First-principles data

crystal, symmetry, theory, work function Φ [eV]
(001) V2Cr2C3 surface, "C2/m, No. 12", r2SCAN, 4.19
(10-1) ScNb2O6 surface, "P2_1/c, No. 14", r2SCAN, 4.38